DFT results

formula & symmetry & system & method & cleavage energy [J m-2] \\
\hline
3R-NbS2 & R3m & sheet, 1 layer & rev-vdW-DF2 & 0.45 \\
Zr$_{3}$Se$_{2}$S$_{4}$ & P$\bar{1}$ & atomically thin sheet, thickness of 2 layers & PET-MAD-S 1.6+D3(BJ) (machine-learned potential) & 0.35 \\